Relaxed structures from a DFT study of Pd on Al's site in Al8SbAs7 (F-43m)

They can include metastable forms and reference structures, such as a clean host or a free molecule. Learned potentials proposed many of the starting structures, and made any amorphous part.

A periodic cell (Al31As28PdSb4, charge -2, atomic moments summing to 0.7 μB), relaxed in r2SCAN:
64
Lattice="0 11.485 0 -11.485 0 0 0 0 11.485" pbc="T T T"
As -5.747 0.026 0.01
As -8.623 8.62 0.003
Al -4.3 1.438 1.418
Al -1.433 4.319 1.415
Al -10.048 7.181 1.418
Al -7.166 10.045 1.429
Al -9.993 1.491 1.479
Al -7.237 4.249 1.479
Al -4.248 7.23 1.482
Al -1.485 9.988 1.49
As -2.865 0.019 2.846
As -5.746 2.85 2.838
As -0.003 2.873 2.856
As -8.617 5.745 2.857
As -2.866 5.736 2.863
As -11.458 8.61 2.853
As -5.736 8.612 2.872
As -8.615 11.476 2.86
Al -7.231 1.482 4.244
Al -9.999 4.255 4.246
Al -1.513 7.285 4.245
Al -4.193 9.98 4.248
Al -1.428 1.427 4.303
Al -4.349 4.301 4.289
Al -7.127 7.119 4.33
Al -10.038 10.038 4.314
As -11.466 0.007 5.73
As -8.621 2.863 5.728
As -2.872 2.869 5.716
As -5.71 5.69 5.722
Sb -0.018 5.75 5.728
As -8.582 8.603 5.736
As -2.857 8.626 5.72
Sb -5.738 11.467 5.73
Al -10.049 1.434 7.149
Al -7.145 4.325 7.113
Pd -4.319 7.207 7.146
Al -1.456 10.04 7.107
Al -4.251 1.487 7.221
Al -1.539 4.28 7.241
Al -9.99 7.231 7.221
Al -7.185 9.954 7.275
As -8.614 0.004 8.597
As -11.478 2.882 8.59
As -5.749 2.872 8.597
As -8.587 5.747 8.593
As -2.927 5.759 8.601
As -0.018 8.614 8.59
As -2.869 11.476 8.602
As -5.701 8.616 8.667
Al -7.173 1.433 10.036
Al -1.492 1.495 9.968
Al -10.046 4.328 10.023
Al -4.234 4.255 9.972
Al -1.472 7.154 10.015
Al -7.215 7.279 9.976
Al -9.999 9.984 9.971
Al -4.345 10.063 10.056
Sb 0 0 11.47
As -8.622 2.875 11.46
As -2.865 2.867 11.478
As -11.48 5.75 11.465
Sb -5.748 5.74 11.471
As -2.869 8.624 11.474

A periodic cell (Al31As28PdSb4, atomic moments summing to 0.6 μB), relaxed in r2SCAN:
64
Lattice="0 11.485 0 -11.485 0 0 0 0 11.485" pbc="T T T"
As -2.853 2.853 0.006
Sb -5.755 5.73 0.016
As -2.862 8.625 0.003
Al -4.302 1.435 1.421
Al -1.427 4.316 1.42
Al -10.047 7.187 1.419
Al -7.171 10.052 1.418
Al -9.99 1.495 1.479
Al -7.251 4.24 1.494
Al -4.249 7.233 1.482
Al -1.47 10.007 1.478
As -2.844 0.037 2.829
As -11.457 8.627 2.845
As -11.479 2.88 2.858
As -5.745 2.867 2.861
As -8.61 5.747 2.874
As -2.862 5.744 2.854
As -5.736 8.622 2.854
As -8.608 11.482 2.857
Al -7.233 1.486 4.245
Al -1.503 7.281 4.213
Al -4.207 10.019 4.188
Al -1.419 1.439 4.294
Al -10.001 4.261 4.252
Al -4.303 4.317 4.293
Al -7.136 7.177 4.314
Al -10.042 10.055 4.3
As -11.473 0.009 5.721
As -8.607 2.88 5.735
As -2.881 2.861 5.718
Sb -0.027 5.766 5.726
As -8.607 8.599 5.724
As -2.881 8.649 5.685
Sb -5.722 11.47 5.72
As -5.705 5.735 5.764
Al -10.047 1.434 7.137
Al -1.448 10.051 7.112
Al -4.255 1.487 7.227
Al -7.157 4.316 7.164
Al -1.554 4.288 7.199
Al -9.995 7.228 7.226
Pd -4.237 7.205 7.186
Al -7.182 9.941 7.201
As -5.76 2.85 8.605
As -0.012 2.891 8.589
As -8.614 5.734 8.6
As -0.024 8.613 8.582
As -8.597 11.463 8.588
As -2.865 11.476 8.592
As -2.969 5.714 8.683
As -5.708 8.553 8.662
Al -7.184 1.417 10.04
Al -1.494 1.492 9.963
Al -4.293 4.193 10.032
Al -10.058 4.314 10.034
Al -7.245 7.212 10.002
Al -1.458 7.194 10.037
Al -10 9.979 9.958
Al -4.288 10.053 10.051
Sb -11.471 0.007 11.456
As -5.743 0.004 11.473
As -8.62 2.869 11.461
As -0.001 5.745 11.466
As -8.619 8.622 11.474

A periodic cell (Al31As28PdSb4, atomic moments summing to 1.8 μB), relaxed in r2SCAN:
64
Lattice="0 11.485 0 -11.485 0 0 0 0 11.485" pbc="T T T"
Sb 0 0.001 0.001
As -2.862 2.868 0.004
As -8.616 8.622 0.003
Al -4.299 1.429 1.432
Al -1.424 4.31 1.425
Al -10.055 7.185 1.432
Al -7.174 10.059 1.425
Al -9.989 1.495 1.486
Al -7.231 4.253 1.484
Al -4.248 7.236 1.485
Al -1.491 9.993 1.494
As -2.868 0.001 2.871
As -5.738 2.873 2.862
As -0.003 2.868 2.866
As -8.611 5.746 2.862
As -2.866 5.737 2.857
As -11.483 8.616 2.871
As -5.746 8.617 2.857
As -8.616 11.482 2.866
Al -7.234 1.495 4.24
Al -9.989 4.249 4.24
Al -1.497 7.227 4.247
Al -4.257 9.987 4.247
Al -1.428 1.424 4.306
Al -4.298 4.313 4.304
Al -7.171 7.185 4.304
Al -10.059 10.056 4.306
Sb -5.741 0.007 5.734
As -8.611 2.873 5.736
As -2.867 2.865 5.727
Sb -11.478 5.743 5.734
As -5.747 5.737 5.721
As -8.619 8.617 5.728
As -2.875 8.609 5.746
As -0.001 11.483 5.739
Al -10.051 1.432 7.158
Al -4.247 1.495 7.23
Al -1.483 4.241 7.217
Al -7.169 4.314 7.167
Al -9.989 7.236 7.229
Pd -4.308 7.176 7.197
Al -7.243 10.001 7.217
Al -1.435 10.049 7.177
As -8.615 0.013 8.613
As -2.866 0.002 8.609
As -11.47 2.869 8.613
As -5.741 2.874 8.605
As -8.609 5.742 8.605
As -2.84 5.727 8.623
As -11.481 8.618 8.609
As -5.756 8.643 8.623
Al -7.171 1.441 10.046
Al -1.487 1.493 9.989
Al -4.244 4.245 9.988
Al -10.043 4.313 10.046
Al -7.238 7.24 9.989
Al -9.991 9.997 9.989
Al -1.423 7.184 10.052
Al -4.299 10.061 10.052
As -5.744 0.009 11.48
As -8.61 2.874 11.476
As -11.474 5.74 11.48
Sb -5.739 5.745 11.477
As -2.866 8.618 11.477

A periodic cell (Al31As28PdSb4, charge +2, atomic moments summing to 1.7 μB), relaxed in r2SCAN:
64
Lattice="0 11.485 0 -11.485 0 0 0 0 11.485" pbc="T T T"
As -2.857 2.864 0.007
Sb -5.752 5.733 0
As -8.62 8.626 0.006
As -2.856 8.628 0
Al -4.302 1.427 1.431
Al -1.414 4.31 1.422
Al -10.057 7.182 1.431
Al -7.174 10.07 1.421
Al -9.975 1.508 1.492
Al -7.249 4.235 1.489
Al -4.221 7.263 1.494
Al -1.481 10.002 1.501
As -2.863 0.006 2.865
As -5.742 2.871 2.859
As -0.008 2.867 2.871
As -8.612 5.742 2.86
As -2.873 5.723 2.854
As -11.477 8.621 2.865
As -5.762 8.611 2.854
As -8.617 11.476 2.871
Al -7.238 1.509 4.236
Al -9.976 4.247 4.237
Al -1.497 7.247 4.227
Al -4.238 9.988 4.225
Al -1.425 1.421 4.307
Al -4.307 4.306 4.295
Al -7.176 7.176 4.297
Al -10.062 10.058 4.307
As -8.612 2.873 5.746
As -2.881 2.86 5.715
As -5.741 5.739 5.733
Sb -0.003 5.743 5.731
As -8.622 8.602 5.715
Sb -5.742 11.48 5.731
As -0.003 11.48 5.737
As -2.884 8.602 5.768
Al -10.055 1.429 7.146
Al -4.231 1.508 7.242
Al -7.167 4.315 7.172
Al -1.518 4.253 7.191
Pd -4.309 7.176 7.207
Al -9.975 7.253 7.242
Al -7.231 9.967 7.192
Al -1.425 10.06 7.18
As -5.756 2.866 8.607
As 0 2.885 8.605
As -8.616 5.728 8.605
As -2.869 5.757 8.648
As -5.724 8.618 8.649
As -0.003 8.618 8.607
As -8.6 11.483 8.606
As -2.865 11.483 8.608
Al -1.486 1.509 9.977
Al -4.243 4.232 9.998
Al -7.251 7.242 9.996
Al -9.976 9.996 9.977
Al -7.169 1.427 10.051
Al -10.055 4.316 10.05
Al -1.414 7.205 10.068
Al -4.278 10.072 10.069
Sb -11.482 0.002 11.477
As -5.743 0.006 11.482
As -8.617 2.868 11.46
As -11.478 5.74 11.481

A periodic cell (Al63As56PdSb8, charge -1), relaxed in r2SCAN with forces of up to 0.16 eV/Å left:
128
Lattice="-11.485 0 11.485 0 11.485 11.485 -11.485 11.485 0" pbc="T T T"
As -8.655 11.465 2.833
As -2.895 0.005 2.899
As -0.157 2.81 2.889
As -5.737 2.881 2.881
As -8.605 5.763 2.88
As -2.886 5.756 2.875
As -11.462 8.637 2.888
Al -4.306 4.324 4.321
Al -7.16 7.192 4.323
Al -9.997 10.08 4.311
Al -12.967 12.921 4.367
As -8.604 2.882 5.749
Sb -11.487 5.755 5.737
Sb -17.224 11.478 5.745
As -11.492 11.472 5.748
As -8.63 14.324 5.727
As -2.89 2.889 5.774
As -5.73 5.759 5.752
As -8.6 8.618 5.757
Al -7.159 4.325 7.176
Al -9.981 7.249 7.23
Al -4.295 7.187 7.189
Al -12.913 10.042 7.177
Al -10.065 12.905 7.172
Al -15.721 12.977 7.239
Al -7.218 9.986 7.252
Al -12.978 15.748 7.253
As -8.583 0.005 8.585
As -5.701 2.889 8.586
As -8.605 5.763 8.593
As -11.496 8.597 8.621
As -5.716 8.618 8.643
As -14.356 11.467 8.617
As -8.617 11.481 8.62
As -11.48 14.357 8.622
As -5.765 14.352 8.608
As -8.618 17.221 8.615
As -14.333 17.265 8.639
Al -10.028 4.303 10.014
Al -7.226 7.228 9.999
Al -9.993 9.976 9.994
Al -18.595 12.92 9.991
Al -12.982 12.976 9.991
Al -15.717 15.747 9.994
Al -12.909 7.143 10.062
Al -15.797 10.042 10.06
Al -4.288 10.064 10.075
Al -7.18 12.911 10.058
Al -10.057 15.8 10.061
Al -12.895 18.698 10.077
As -8.595 2.816 11.301
As -11.488 5.693 11.48
Sb -17.234 5.759 11.486
As -20.085 8.636 11.511
As -14.35 8.598 11.474
As -8.619 8.596 11.496
As -17.226 11.474 11.478
Sb -11.486 11.479 11.487
As -5.745 11.483 11.495
As -14.35 14.357 11.494
As -8.612 14.36 11.488
As -2.902 14.371 11.487
Sb -17.231 17.209 11.505
As -11.476 17.241 11.498
As -14.297 20.161 11.516
Sb -22.851 11.701 11.59
Al -12.943 4.292 12.945
Al -10.064 7.132 12.904
Al -7.18 10.042 12.917
Al -15.802 12.907 12.906
Al -4.314 12.92 12.926
Al -18.776 15.637 12.925
Al -12.912 15.801 12.917
Al -10.046 18.684 12.927
Al -15.735 7.247 12.99
Al -12.979 9.976 12.978
Al -18.663 10.081 12.974
Al -9.991 12.978 12.98
Pd -21.403 13.247 13.019
Al -7.234 15.744 12.986
Al -15.716 18.735 12.971
Al -12.896 21.581 13.017
As -11.475 8.595 14.349
As -17.247 14.323 14.343
As -20.127 17.159 14.329
As -17.214 8.616 14.367
As -5.766 8.587 14.353
As -14.351 11.484 14.352
As -8.612 11.479 14.359
As -11.484 14.361 14.359
As -14.358 17.222 14.356
Al -12.975 7.228 15.74
Al -15.718 9.985 15.747
Al -18.764 12.91 15.695
Al -7.231 12.98 15.739
Al -21.533 15.642 15.686
Al -9.984 15.745 15.736
Al -12.977 18.734 15.722
Al -15.752 21.452 15.73
Al -10.055 10.042 15.789
Al -12.914 12.912 15.791
Al -15.821 15.776 15.769
Al -18.689 18.603 15.766
As -8.618 8.586 17.202
Sb -17.213 11.489 17.238
As -11.477 11.484 17.225
As -14.366 14.354 17.204
Sb -22.954 17.215 17.226
As -17.243 17.205 17.216
As -14.365 20.088 17.234
As -14.329 8.618 17.252
Al -18.689 15.774 18.639
Al -15.809 18.643 18.65
Al -12.897 10.064 18.681
Al -10.045 12.921 18.655
Al -15.719 12.982 18.736
Al -12.992 15.737 18.697
Al -21.483 18.736 18.741
Al -18.725 21.449 18.7
As -14.326 11.494 20.13
As -11.485 14.375 20.064
As -14.367 17.224 20.092
As -17.225 20.089 20.093
As -22.942 20.159 20.155
Al -12.955 13.027 21.497
Al -15.758 15.736 21.469
Al -18.737 18.733 21.481
Al -21.435 21.574 21.549

A periodic cell (Al63As56PdSb8, charge +1), relaxed in r2SCAN:
128
Lattice="-11.485 0 11.485 0 11.485 11.485 -11.485 11.485 0" pbc="T T T"
As -2.874 2.878 0.005
Sb -5.744 5.741 0.004
As -8.617 8.601 0.024
As -5.726 2.875 2.874
As -8.604 5.745 2.879
As -11.478 8.582 2.904
As -5.742 8.613 2.882
As -14.355 11.492 2.882
As -8.697 11.363 2.994
Al -4.29 4.305 4.305
Al -7.16 7.163 4.318
Al -12.884 12.875 4.31
Al -10.078 9.957 4.419
Sb -5.741 0.008 5.738
As -8.604 2.883 5.736
Sb -11.487 5.746 5.741
As -5.711 5.744 5.739
As -14.326 14.351 5.723
Sb -11.481 17.202 5.72
As -14.366 8.613 5.756
As -8.578 8.579 5.782
As -11.491 11.465 5.777
Sb -5.732 11.473 5.757
As -8.617 14.341 5.772
Al -7.162 4.322 7.154
Al -4.291 7.179 7.177
Al -10.005 7.25 7.235
Al -12.938 10.049 7.198
Al -10.061 12.903 7.198
Al -15.721 12.976 7.229
Al -12.968 15.719 7.244
Al -7.225 9.986 7.267
As -8.612 0.028 8.586
As -5.739 2.886 8.6
As -14.366 5.758 8.608
As -8.582 5.792 8.563
As -17.235 8.621 8.614
As -11.497 8.622 8.62
As -5.698 8.624 8.629
As -14.373 11.483 8.629
As -8.608 11.488 8.628
As -11.481 14.349 8.63
As -5.749 14.352 8.624
As -14.335 17.242 8.616
As -8.617 17.215 8.622
Al -10.08 4.423 9.938
Al -12.942 7.2 10.047
Al -7.227 7.258 9.987
Al -9.995 9.994 9.997
Al -18.681 12.939 10.029
Al -12.987 12.976 10.003
Al -15.72 15.734 9.984
Al -15.831 10.071 10.065
Al -4.278 10.067 10.07
Al -7.173 12.916 10.067
Al -10.056 15.791 10.065
Al -12.898 18.668 10.066
As -8.708 2.985 11.342
Sb -5.737 5.748 11.474
As -11.491 5.773 11.455
As -14.377 8.635 11.479
As -8.607 8.624 11.489
As -17.281 11.504 11.493
Sb -11.484 11.49 11.49
As -5.728 11.487 11.486
As -14.363 14.357 11.495
As -8.611 14.358 11.486
As -11.485 17.225 11.492
As -14.296 20.142 11.499
Sb -22.839 11.628 11.603
Al -12.882 4.304 12.871
Al -10.062 7.192 12.898
Al -18.687 10.051 12.939
Al -7.17 10.063 12.914
Al -15.816 12.918 12.908
Al -4.309 12.919 12.921
Al -12.92 15.793 12.919
Al -10.057 18.642 12.933
Al -15.725 7.234 12.973
Al -12.987 10.002 12.973
Pd -21.184 13.024 13.01
Al -9.99 12.982 12.981
Al -18.767 15.728 12.955
Al -7.234 15.73 12.984
Al -15.717 18.739 12.984
Al -12.912 21.511 13.041
As -14.328 5.722 14.347
As -8.62 5.764 14.337
As -11.48 8.626 14.345
As -14.367 11.499 14.347
As -22.915 14.289 14.292
As -17.274 14.34 14.334
As -5.748 8.618 14.351
As -8.609 11.485 14.353
As -11.489 14.361 14.354
As -14.374 17.21 14.354
Al -12.965 7.24 15.717
Al -15.717 9.989 15.733
Al -18.757 12.961 15.735
Al -7.232 12.983 15.726
Al -21.417 15.697 15.701
Al -9.994 15.738 15.731
Al -13.008 18.703 15.744
Al -15.737 21.468 15.739
Al -10.056 10.065 15.784
Al -12.921 12.922 15.781
Al -15.835 15.785 15.777
Al -18.657 18.66 15.79
As -14.331 8.615 17.239
As -8.618 8.62 17.208
As -11.486 11.495 17.215
As -14.374 14.358 17.197
As -17.24 17.226 17.225
Al -10.056 12.937 18.629
Al -12.896 10.069 18.661
Al -15.711 12.995 18.74
Al -13.012 15.747 18.691
Al -18.655 15.794 18.666
Al -21.453 18.723 18.721
Al -15.811 18.661 18.659
Al -18.721 21.474 18.707
As -14.302 11.498 20.136
As -11.479 14.395 20.051
As -22.958 20.13 20.127
Al -12.92 13.049 21.492
Al -15.735 15.742 21.468
Al -18.721 18.72 21.474
Al -21.409 21.507 21.495

A periodic cell (Al63As56PdSb8, charge -2, atomic moments summing to 0.6 μB), relaxed in r2SCAN:
128
Lattice="-11.485 0 11.485 0 11.485 11.485 -11.485 11.485 0" pbc="T T T"
As -5.733 2.875 2.877
As -0.111 2.864 2.866
As -8.611 5.753 2.876
As -2.886 5.759 2.878
As -11.485 8.613 2.878
As -5.728 8.602 2.877
As -8.622 11.38 2.864
As -14.359 11.484 2.881
Al -4.301 4.318 4.322
Al -7.167 7.185 4.322
Al -10.018 10.045 4.305
Al -12.929 12.954 4.307
Sb -11.491 5.743 5.746
As -5.742 5.744 5.747
Sb -17.225 11.478 5.749
As -11.494 11.478 5.722
As -8.635 14.336 5.709
As -8.61 2.874 5.756
As -8.613 8.601 5.759
As -2.86 8.625 5.767
As -14.371 14.358 5.761
Al -10.064 12.909 7.148
Al -7.166 4.319 7.189
Al -9.982 7.236 7.24
Al -4.307 7.179 7.18
Al -7.223 9.988 7.23
Al -12.912 10.055 7.161
Al -15.733 12.989 7.243
Al -12.983 15.75 7.231
As -11.484 2.878 8.616
As -8.612 5.757 8.604
As -2.861 5.766 8.626
As -11.497 8.609 8.613
As -5.723 8.624 8.626
As -20.09 11.485 8.618
As -14.359 11.471 8.611
As -8.617 11.486 8.603
As -17.214 14.358 8.606
As -11.486 14.355 8.604
As -5.76 14.352 8.605
As -8.618 17.212 8.605
Al -7.222 7.229 9.991
Al -9.989 9.983 9.984
Al -7.179 12.909 10.049
Al -12.986 12.981 9.984
Al -15.739 15.75 9.99
Al -10.061 15.792 10.048
Al -10.013 4.3 10.05
Al -12.911 7.158 10.06
Al -15.808 10.055 10.059
Al -4.292 10.061 10.066
Al -18.666 12.956 10.05
Al -12.908 18.681 10.065
As -8.625 2.858 11.389
As -14.357 2.878 11.487
Sb -17.224 5.745 11.481
As -11.492 5.717 11.481
As -20.091 8.615 11.488
As -14.358 8.609 11.476
As -8.618 8.602 11.488
As -17.247 11.477 11.478
Sb -11.491 11.479 11.48
As -5.743 11.49 11.492
As -14.366 14.354 11.486
As -8.613 14.358 11.482
Sb -17.231 17.225 11.512
As -11.48 17.229 11.491
As -14.323 20.133 11.5
Sb -22.821 11.636 11.642
Al -10.063 7.146 12.909
Al -7.178 10.046 12.911
Al -15.822 12.908 12.908
Al -4.294 12.92 12.922
Al -18.788 15.667 12.916
Al -12.922 15.792 12.91
Al -10.05 18.677 12.92
Al -12.928 4.305 12.958
Al -15.733 7.239 12.992
Al -18.663 10.045 12.956
Al -12.986 9.983 12.983
Al -9.994 12.976 12.977
Al -7.232 15.739 12.984
Al -15.72 18.734 12.968
Al -12.911 21.546 12.966
Pd -21.333 13.132 13.142
As -8.634 5.708 14.337
As -17.259 14.337 14.336
As -11.484 8.602 14.355
As -5.76 8.601 14.353
As -14.366 11.486 14.355
As -8.612 11.481 14.359
As -11.489 14.358 14.358
As -14.366 17.211 14.354
Al -18.789 12.917 15.666
Al -7.232 12.982 15.742
Al -21.539 15.666 15.666
Al -9.986 15.738 15.74
Al -12.982 18.716 15.723
Al -15.74 21.469 15.722
Al -12.981 7.23 15.751
Al -15.739 9.989 15.751
Al -10.06 10.046 15.794
Al -12.921 12.909 15.794
Al -15.826 15.769 15.77
Al -18.687 18.626 15.771
As -8.618 8.601 17.214
Sb -17.23 11.513 17.227
As -11.479 11.489 17.23
As -14.366 14.352 17.212
Sb -22.944 17.224 17.225
As -17.242 17.212 17.215
As -14.364 20.09 17.228
Al -18.687 15.769 18.628
Al -12.905 10.062 18.682
Al -10.049 12.918 18.681
Al -15.717 12.968 18.74
Al -12.983 15.719 18.719
Al -15.806 18.647 18.651
Al -21.49 18.735 18.738
Al -18.735 21.469 18.72
As -14.322 11.494 20.137
As -14.362 17.225 20.095
As -22.957 20.134 20.138
As -17.227 20.09 20.094
Al -12.908 12.962 21.549
Al -15.739 15.719 21.472
Al -18.734 18.717 21.474
Al -21.491 21.549 21.551

A periodic cell (Al63As56PdSb8, atomic moments summing to 0.6 μB), relaxed in r2SCAN:
128
Lattice="-11.485 0 11.485 0 11.485 11.485 -11.485 11.485 0" pbc="T T T"
As -8.601 8.595 0.012
As -5.724 2.879 2.876
As -8.603 5.748 2.878
As -11.476 8.588 2.9
As -5.733 8.606 2.878
As -8.681 11.334 2.949
As -14.345 11.503 2.884
Al -4.292 4.318 4.313
Al -7.159 7.172 4.319
Al -12.887 12.926 4.305
Al -10.064 9.975 4.398
Sb -5.732 0.004 5.736
As -8.602 2.882 5.742
As -5.719 5.75 5.745
Sb -5.74 11.485 5.746
As -8.628 14.342 5.744
As -14.339 14.36 5.735
As -8.587 8.583 5.78
As -11.495 11.474 5.756
Al -7.161 4.324 7.166
Al -10.001 7.247 7.236
Al -4.295 7.185 7.183
Al -12.932 10.057 7.183
Al -10.063 12.907 7.178
Al -15.722 12.986 7.229
Al -12.975 15.737 7.244
Al -7.224 9.989 7.257
As -8.599 0.016 8.584
As -11.479 2.907 8.574
As -5.734 2.881 8.598
As -8.59 5.788 8.573
As -11.5 8.621 8.614
As -5.705 8.63 8.633
As -14.372 11.481 8.621
As -8.612 11.491 8.619
As -11.483 14.353 8.62
As -5.747 14.355 8.616
As -14.341 17.249 8.626
As -8.613 17.213 8.611
Al -10.071 4.405 9.962
Al -12.934 7.192 10.049
Al -7.224 7.253 9.991
Al -9.996 9.994 9.99
Al -18.679 12.946 10.028
Al -12.988 12.978 9.993
Al -15.73 15.739 9.987
Al -15.827 10.069 10.061
Al -4.276 10.071 10.072
Al -7.172 12.917 10.058
Al -10.055 15.793 10.056
Al -12.899 18.676 10.067
As -8.695 2.947 11.323
As -14.35 2.886 11.496
Sb -17.218 5.742 11.486
As -11.497 5.763 11.464
As -14.374 8.63 11.472
As -8.611 8.622 11.487
As -17.278 11.495 11.486
Sb -11.487 11.49 11.485
As -5.731 11.492 11.488
As -14.366 14.355 11.491
As -8.609 14.36 11.484
Sb -17.23 17.225 11.49
As -11.483 17.226 11.491
As -14.293 20.15 11.505
Sb -22.807 11.612 11.593
Al -12.89 4.311 12.916
Al -10.063 7.181 12.9
Al -18.678 10.04 12.945
Al -7.17 10.061 12.912
Al -15.823 12.913 12.903
Al -4.299 12.924 12.92
Al -18.789 15.706 12.943
Al -12.921 15.792 12.915
Al -10.05 18.652 12.926
Al -15.723 7.237 12.98
Al -12.989 9.998 12.972
Pd -21.194 13.025 13.014
Al -9.99 12.982 12.978
Al -7.228 15.735 12.982
Al -15.716 18.74 12.977
Al -12.896 21.534 13.032
As -8.632 5.745 14.338
As -11.482 8.623 14.346
As -14.367 11.497 14.346
As -22.955 14.306 14.296
As -17.281 14.334 14.33
As -14.341 5.741 14.354
As -5.747 8.616 14.351
As -8.609 11.486 14.355
As -11.487 14.361 14.355
As -14.376 17.207 14.351
Al -12.972 7.245 15.732
Al -15.723 9.99 15.735
Al -18.781 12.941 15.709
Al -7.227 12.984 15.73
Al -21.478 15.698 15.697
Al -9.989 15.739 15.734
Al -13.004 18.705 15.733
Al -15.728 21.474 15.727
Al -10.055 10.06 15.787
Al -12.922 12.92 15.784
Al -15.841 15.777 15.77
Al -18.667 18.648 15.777
As -14.338 8.626 17.246
As -8.614 8.613 17.206
As -11.484 11.495 17.219
As -14.374 14.358 17.199
Sb -22.963 17.221 17.22
As -17.241 17.222 17.217
Sb -11.489 17.234 17.222
As -14.363 20.097 17.233
Al -10.05 12.931 18.643
Al -18.666 15.782 18.647
Al -12.896 10.07 18.671
Al -15.711 12.985 18.738
Al -13.005 15.742 18.693
Al -21.464 18.732 18.727
Al -15.808 18.657 18.65
Al -18.717 21.471 18.702
As -14.297 11.505 20.145
As -14.364 17.24 20.089
As -22.954 20.134 20.131
As -17.229 20.099 20.093
Al -12.903 13.039 21.519
Al -15.729 15.735 21.47
Al -18.716 18.711 21.47
Al -21.415 21.509 21.501

A periodic cell (Al31As28PdSb4, atomic moments summing to 0.6 μB), relaxed in r2SCAN:
64
Lattice="0 11.485 0 -11.485 0 0 0 0 11.485" pbc="T T T"
As -2.844 8.661 0.001
Sb -11.364 0.099 0.108
Al -4.337 1.414 1.418
Al -7.291 4.217 1.422
Al -1.427 4.29 1.414
Al -10.074 7.156 1.421
Al -7.197 10.024 1.435
Al -4.233 7.239 1.468
Al -1.457 10.022 1.524
Pd -9.799 1.536 1.55
As -5.793 2.845 2.832
As -0.038 2.79 2.836
As -8.628 5.724 2.845
As -2.887 0.006 2.872
As -2.888 5.711 2.858
As -5.742 8.591 2.868
As -0.009 8.582 2.883
As -8.706 11.331 2.922
Al -7.307 1.467 4.2
Al -10 4.201 4.197
Al -1.524 7.213 4.24
Al -4.251 9.976 4.24
Al -1.448 1.42 4.315
Al -4.352 4.278 4.282
Al -7.188 7.143 4.295
Al -10.088 9.969 4.376
As -8.629 2.859 5.731
As -2.898 2.864 5.718
As -5.743 5.732 5.724
Sb -0.006 5.729 5.721
As -2.873 8.611 5.75
Sb -5.751 11.478 5.727
As -0.025 11.459 5.744
As -8.607 8.57 5.757
Al -10.074 1.417 7.149
Al -4.247 1.511 7.242
Al -1.522 4.242 7.21
Al -7.179 4.302 7.15
Al -9.986 7.231 7.244
Al -4.318 7.167 7.166
Al -7.238 9.975 7.231
Al -1.445 10.055 7.19
As -8.61 0.011 8.583
As -11.479 2.889 8.574
As -5.752 2.873 8.591
As -8.604 5.749 8.579
As -2.874 5.753 8.602
As -5.724 8.62 8.612
As -0.005 8.636 8.636
As -2.85 0.011 8.656
Al -7.201 1.462 10.028
Al -1.442 1.553 10.024
Al -10.047 4.345 9.995
Al -4.264 4.251 9.97
Al -7.231 7.229 9.969
Al -9.944 10.021 10.007
Al -1.448 7.185 10.058
Al -4.325 10.067 10.074
As -8.655 2.91 11.348
As -5.791 0.005 11.481
As -2.896 2.872 11.482
Sb -5.745 5.744 11.475
As -0.012 5.739 11.459
As -8.618 8.588 11.48

A periodic cell (Al31As28PdSb4, charge +2, net moment 1 μB), relaxed in HSE06 with forces of up to 0.11 eV/Å left:
64
Lattice="0 11.485 0 -11.485 0 0 0 0 11.485" pbc="T T T"
As -2.893 2.867 0.011
As -8.619 8.593 0.011
Sb -11.393 0.093 0.1
Al -4.326 1.418 1.428
Al -1.452 4.318 1.382
Al -10.068 7.161 1.429
Al -7.168 10.034 1.382
Al -7.261 4.225 1.502
Al -4.245 7.241 1.464
Al -1.485 10.001 1.541
Pd -9.914 1.572 1.579
As -2.888 0.008 2.868
As -0.057 2.846 2.903
As -5.732 2.874 2.853
As -2.881 5.726 2.87
As -8.613 5.754 2.853
As -11.479 8.598 2.868
As -5.759 8.606 2.87
As -8.64 11.428 2.904
Al -7.263 1.558 4.217
Al -9.928 4.222 4.217
Al -1.517 7.24 4.23
Al -4.245 9.97 4.23
Al -4.327 4.308 4.309
Al -7.179 7.16 4.309
Al -1.481 1.385 4.351
Al -10.101 10.004 4.351
As -2.889 2.874 5.732
As -5.747 5.74 5.739
Sb -0.021 5.722 5.717
As -8.612 8.597 5.733
Sb -5.764 11.465 5.718
As -8.618 2.868 5.772
As -2.878 8.608 5.755
As -0.01 11.476 5.75
Al -10.068 1.419 7.167
Al -4.253 1.512 7.242
Al -1.522 4.243 7.238
Al -7.169 4.317 7.177
Al -9.974 7.232 7.242
Al -4.319 7.167 7.17
Al -7.243 9.964 7.238
Al -1.438 10.048 7.172
As -8.606 0.014 8.588
As -11.473 2.88 8.589
As -5.752 2.875 8.609
As -8.611 5.734 8.609
As -2.873 5.76 8.615
As -5.726 8.613 8.615
As -0.016 8.635 8.639
As -2.851 11.47 8.639
Al -7.156 1.404 10.02
Al -1.487 1.569 9.983
Al -4.252 4.249 9.972
Al -10.083 4.331 10.019
Al -7.237 7.234 9.973
Al -9.917 9.999 9.983
Al -1.438 7.176 10.063
Al -4.311 10.047 10.063
As -8.619 2.868 11.412
Sb -5.76 5.726 11.477
As -0.002 5.741 11.477
As -2.842 8.644 11.482
As -5.746 11.484 11.477
